First-principles data

According to PET-OMat-S (machine-learned potential), Al4Ga4Sb5As3 (P3m1, no. 156) has a volume of 27.6 Å³/atom.

According to PET-OMat-S+D3(BJ) (machine-learned potential), Mo2SSe3 (P3m1, no. 156) has a volume of 19.1 Å³/atom.

At the PBEsol level, L12-ordered NiPd3 shows a volume of 13.7 Å³/atom.

At the LDA level, Cd3F2Br2Cl2 (Fmmm, no. 69) shows a volume of 26.7 Å³/atom.